Calculated properties

- spinel MgSc2S4, +1.5% uniaxial strain along [001]: PBEsol (remark: without LO-TO splitting) highest-frequency Γ mode without LO–TO splitting 362 cm⁻¹
- C4MnNS5 (C2/c, #15): rVV10 crystallographic density D_x 1.898 g/cm^3, nearest-neighbor distance averaged over all atoms 1.566 angstrom, cell length a 12.61 angstrom, lattice parameter b 6.920 angstrom, c-axis lattice parameter 11.32 angstrom, conventional unit cell angle β 100.8 °
- Li5AgCu (Imm2, #44): PBEsol crystallographic density D_x 3.191 g/cm^3, nearest-neighbor distance averaged over all atoms 2.655 angstrom, cell length a 2.759 angstrom, lattice parameter b 3.970 angstrom, c-axis lattice parameter 19.58 angstrom, ⟨d_NN⟩ (Li site, 12-fold coordination) 2.803 angstrom
- Ag3TeSe4 (Cmmm, #65), +1% uniaxial strain along [001]: PBEsol energy relative to the unstrained structure 0.358 meV atom⁻¹, uniaxial stress (tension positive) 0.537 GPa